DFT results

When trigonal RuTiCN (P-3m1) is calculated with DFT-r2SCAN, the density of states within about 0.2 eV of the Fermi energy is 0.628 states/eV per atom.
We ran LDA (VWN) on tetragonal NiRuHfSi2 (I-4m2) and found that its density of states within about 0.2 eV of the Fermi energy is 0.474 states/eV per atom.